## scandium sesquioxide (Sc2O3) (Amm2)
DFT (r2SCAN) results
calculated E_gap: 4.5 eV
experiment: Sc2O3 (Ia-3): band gap 5.9 eV (single crystal)

## Ti5Ge3 (I4/mcm)
DFT (r2SCAN) results
K0: 141 GPa